crystal, space group, system, functional, remark, energy of formation [eV per atom]
SnAlNb6, Pm-3, -, SevenNet-l3i5 (machine-learned potential), -, -0.18
GaInRh3S2, R-3m, -, MS2, -, -0.51
Sr2Te5Se, Cmm2, -, r2SCAN+rVV10, -, -0.95
Cu6PtNiCo2, Pm, -, N12, -, 0.02
Cu4Lu3YC4, I-42m, -, optPBE-vdW, doubtful: it includes the strain energy of another functional's geometry, -0.26
Rb2KTcO4, I-4, -, WC, doubtful: it includes the strain energy of another functional's geometry, -1.67
PtSbAs, P213, -, LDA, doubtful: it includes the strain energy of another functional's geometry, -0.52
Ni4CuPt2Rh, I4/mmm, -, HSE06, doubtful: it includes the strain energy of another functional's geometry, -0.21
WRaF6, R-3m, -, PET-MAD-S 1.6 (machine-learned potential), -, -3.12
Mo3W2S4Se6, Cm, "nanosheet, 1-layer", rVV10, -, -0.61
RhAsTe, Pca21, -, r2SCAN, -, -0.56
In8P5As2Sb, Amm2, -, PBEsol, -, -0.17